1. AuGaS2 (space group Cc, No. 9), S-site vacancy, position 4a, x/a = 0.26, y/b = 0.17, z/c = 0.77: DD-RSH-CAM (remark: further charges may be stable) (2+/0) transition level above the valence band 0.28 eV, (2+/0) transition level below the conduction band 2.32 eV, (0/-) acceptor level above the valence band 1.84 eV, (0/-) acceptor level below the conduction band 0.76 eV, (-/2-) double acceptor level above the valence band 2.54 eV, (-/2-) double acceptor level below the conduction band 0.06 eV
2. Y2Mo3O12 (space group P-421m, No. 113), C on the O site, Wyckoff 4e, x = 0.37, y = 0.87, z = 0.69: r2SCAN with HSE06 band edges (remark: further charges may be stable) (3+/2+) triple donor level above the valence band 2.09 eV, (3+/2+) triple donor level below the conduction band 2.93 eV, (2+/+) double donor level above the valence band 2.74 eV, (2+/+) double donor level below the conduction band 2.28 eV, (+/-) transition level above the valence band 3.36 eV, (+/-) transition level below the conduction band 1.66 eV